formula  symmetry  case  theory  remark  result
BN  F-43m, cubic  substitutional lanthanum impurity at the boron site (La_B), charge +2, no free-carrier scattering, 1e20 defects/cm³  r2SCAN + T-matrix and Boltzmann transport  this method missed its lab check on dopants that give free carriers  lattice thermal conductivity at 300 K with defect scattering from the mass difference only 324 W/mK
AlN  -  substitutional tungsten impurity at the aluminum site (W_Al), charge +2, 1 unpaired electron, no free-carrier scattering, averaged over directions  r2SCAN + T-matrix and Boltzmann transport  this method missed its lab check on dopants that give free carriers; the defect's scattering is probably a little low; leaves out scattering by the defect's spin or reorientation; the force constants are rough  κ_ph (T = 300 K, n_def = 1 × 10¹⁷ cm⁻³) 340 W/mK; κ_ph (T = 300 K, n_def = 1 × 10¹⁸ cm⁻³) 315 W/mK; phonon thermal conductivity at 300 K and a defect density of 1 × 10¹⁹ cm⁻³ 227 W/mK; lattice thermal conductivity at 300 K for a defect concentration of 1 × 10²⁰ cm⁻³ 91.0 W/mK
C  Fd-3m  La on C's site, neutral, 1 unpaired electron, 1e20 defects/cm³  r2SCAN + T-matrix and Boltzmann transport  this method missed its lab check; leaves out scattering by the defect's spin or reorientation; rough, as its electronic state depends on the k-points; the force constants are rough  lattice thermal conductivity at 300 K with a boundary scattering length of 20 nm 57.3 W/mK; lattice thermal conductivity at 300 K with a boundary scattering length of 100 nm 140 W/mK; lattice thermal conductivity at 300 K with a boundary scattering length of 1000 nm 234 W/mK
4H-SiC  P63mc  interstitial Al, 4H polytype, charge +1, no free-carrier scattering, 1e20 defects/cm³, averaged over directions  HSE06 (partly with r2SCAN force constants) + T-matrix and Boltzmann transport  the same calculation in r2SCAN missed its lab check on dopants that give free carriers; the defect's scattering is probably a little low; from a small supercell, whose images affect the defect strongly  lattice thermal conductivity at 300 K with a boundary scattering length of 20 nm 22.9 W/mK; lattice thermal conductivity at 300 K with a boundary scattering length of 100 nm 47.1 W/mK; lattice thermal conductivity at 300 K with a boundary scattering length of 1000 nm 93.1 W/mK